Simulation summary

amorphous gallium zinc oxide with an atomic Ga:Zn ratio of 1:5, Zn atom (bonded to 4 O; 3.15 Å from the defect) at an O vacancy holding one H (charge +1; as H on metal; the missing O was bonded to 5 Zn; nearest metals Zn at 2.1 Å, Zn at 2.1 Å, Zn at 2.4 Å, Zn at 2.4 Å and Zn at 2.8 Å) | r2SCAN (remark: not checked against measurements; a learned potential made the glass; without the cell's charged background, about 0.2 eV higher per unit of positive charge; with the core hole its sign may differ) | initial-state Zn 1s binding-energy shift (relative to its element's mean in the defect-free film): 0.35 eV | initial-state Zn 1s binding-energy shift (relative to the same atom without the defect): 0.10 eV
amorphous Ga-Zn oxide (Ga:Zn = 1:2), Zn atom (neighbours O at 1.96, 2.01 and 2.05 Å; H at 1.70 Å; nearest metal Zn at 2.90 Å; 1.7 Å from the defect) at an O vacancy holding two H (charge 0; as two H on metals; the missing O was bonded to 4 Zn; nearest metals Zn at 1.6 Å, Zn at 1.8 Å, Zn at 2.3 Å, Zn at 2.6 Å and Zn at 3.4 Å) | r2SCAN (remark: not checked against measurements; a learned potential made the glass; with the core hole its sign may differ) | initial-state Zn 1s binding-energy shift (relative to its element's mean in the defect-free film): 0.61 eV | initial-state Zn 1s binding-energy shift (relative to the same atom without the defect): 0.55 eV
amorphous indium zinc oxide with an atomic In:Zn ratio of 1:3, Zn atom (bonded to 4 O; 2.93 Å from the defect) at an O vacancy (charge +2; the missing O was bonded to 2 In and 2 Zn; nearest metals Zn at 2.3 Å, Zn at 2.4 Å, In at 2.5 Å, In at 2.6 Å and Zn at 2.9 Å) | r2SCAN (remark: not checked against measurements; a learned potential made the glass; without the cell's charged background, about 0.2 eV higher per unit of positive charge; with the core hole its sign may differ) | initial-state Zn 1s binding-energy shift (relative to its element's mean in the defect-free film): 0.10 eV | initial-state Zn 1s binding-energy shift (relative to the same atom without the defect): -0.04 eV
a-InGaZnO4 (cooling rate 3 K/ps), Zn atom (neighbours O at 2.02, 2.04, 2.14 and 2.38 Å; H at 1.65 Å; nearest metal Ga at 2.82 Å; 1.65 Å from the defect) at an O vacancy with one H 2.3 Å away (charge -1; as H on metal; the missing O was bonded to 2 In and 1 Ga; the metals nearest to the vacant site are Ga at 1.4 Å, In at 1.8 Å, In at 2.2 Å, Ga at 3.3 Å and Zn at 3.5 Å) | r2SCAN (remark: not checked against measurements; a learned potential made the glass; metals trap two of the electrons, and in HSE06 such forms are almost never as stable as charge +1; without the cell's charged background, about 0.2 eV higher per unit of positive charge; with the core hole its sign may differ) | initial-state Zn 1s binding-energy shift (relative to its element's mean in the defect-free film): 0.25 eV | initial-state Zn 1s binding-energy shift (relative to the same atom without the defect): -0.13 eV
amorphous indium zinc oxide with an atomic In:Zn ratio of 1:5, Zn atom (neighbours O at 1.98, 1.98 and 2.05 Å; H at 1.74 Å; nearest metal Zn at 2.89 Å; 1.74 Å from the defect) at an O vacancy holding one H (charge -1; as H on metal; the missing O was bonded to 1 In and 3 Zn; nearest metals Zn at 1.9 Å, Zn at 2.0 Å, Zn at 2.1 Å, In at 2.6 Å and Zn at 3.1 Å) | r2SCAN (remark: not checked against measurements; a learned potential made the glass; metals trap two of the electrons, and in HSE06 such forms are almost never as stable as charge +1; without the cell's charged background, about 0.2 eV higher per unit of positive charge; with the core hole its sign may differ) | initial-state Zn 1s binding-energy shift (relative to its element's mean in the defect-free film): 0.70 eV | initial-state Zn 1s binding-energy shift (relative to the same atom without the defect): 0.56 eV
amorphous phase of In-Ga-Zn-O with 3:1:2 cation stoichiometry, Zn atom (bonded to 4 O; 3.67 Å from the defect) at an O vacancy holding one H (charge -1; as H on metal; the missing O was bonded to 3 In; nearest metals In at 1.9 Å, In at 2.2 Å, In at 2.2 Å, Zn at 3.5 Å and Zn at 3.5 Å) | r2SCAN (remark: not checked against measurements; a learned potential made the glass; it may ionize in a larger cell; metals trap two of the electrons, and in HSE06 such forms are almost never as stable as charge +1; includes a lasting rearrangement of the glass; without the cell's charged background, about 0.2 eV higher per unit of positive charge; with the core hole its sign may differ) | initial-state Zn 1s binding-energy shift (relative to its element's mean in the defect-free film): 0.19 eV | initial-state Zn 1s binding-energy shift (relative to the same atom without the defect): 0.08 eV
amorphous indium zinc oxide with an atomic In:Zn ratio of 2:1, Zn atom (bonded to 5 O; 3.69 Å from the defect) at interstitial H (charge -1; as H on metal; nearest metals Zn at 1.7 Å, In at 2.1 Å, In at 2.2 Å, In at 3.0 Å and In at 3.0 Å) | r2SCAN (remark: not checked against measurements; a learned potential made the glass; usually not the lowest form at this charge; without the cell's charged background, about 0.2 eV higher per unit of positive charge; with the core hole its sign may differ) | initial-state Zn 1s binding-energy shift (relative to its element's mean in the defect-free film): -0.26 eV | initial-state Zn 1s binding-energy shift (relative to the same atom without the defect): 0.01 eV
amorphous gallium zinc oxide with an atomic Ga:Zn ratio of 1:1, Zn atom (bonded to 4 O; 3.33 Å from the defect) at interstitial H (charge -1; as a hydroxyl; nearest metals Zn at 2.4 Å, Ga at 2.4 Å, Zn at 2.4 Å, Zn at 2.6 Å and Ga at 3.2 Å) | r2SCAN (remark: not checked against measurements; a learned potential made the glass; metals trap two of the electrons; includes a lasting rearrangement of the glass; without the cell's charged background, about 0.2 eV higher per unit of positive charge; with the core hole its sign may differ) | initial-state Zn 1s binding-energy shift (relative to its element's mean in the defect-free film): 0.28 eV | initial-state Zn 1s binding-energy shift (relative to the same atom without the defect): -0.20 eV